[r2SCAN+rVV10] α-cristobalite SiO2(101) with a single-silanol density of 4.9 nm⁻², band of the torsion of OH bonded to Si (one mode per cell) at the reacting site before the step Hf-O-H* + ZrCl4 → Hf-O-ZrCl3* + HCl (earlier: HfCl4 binds at O-H and loses Cl as HCl, then H2O replaces the grafted group's Cl with OH, releasing HCl (three times)), simulation cell of 1.6 nm² (remark: such values missed their lab check in r2SCAN+rVV10): harmonic frequency = 814 cm^-1
[PBE0-D3(BJ)/SMD//B3LYP-D4 with 12 explicit outer waters] aqueous equilibrium [Sc(H2O)7]³⁺ + Cl⁻ ⇌ [ScCl(H2O)5]²⁺ + 2 H2O (remark: the same calculation in ωB97M-V/SMD missed its lab check; the method's mean absolute error on like measurements is 3.3 log units): log₁₀ K_bind (25 °C) = -0.5